{"compound": "P on Si's site near the interface of SiO2 on Si(001)", "system": "z = 3.7 Å into Si, with z = 0 at interface 1", "method": "r²SCAN", "remark": "one site in one model; shallow levels aren't counted", "stable charge state throughout the Si band gap [e]": 1}
{"compound": "V_O near an interface of HfO2/SiO2/Si(110)", "system": "site bound to 3 Hf in a-HfO2, 3.5 Å away from interface 2, the first between SiO2 and HfO2", "method": "HSE", "remark": "one site in one model; shallow levels aren't counted; the defect moves or rebonds away from this site; a lower structure may be missing", "stable charge state throughout the Si band gap [e]": 2}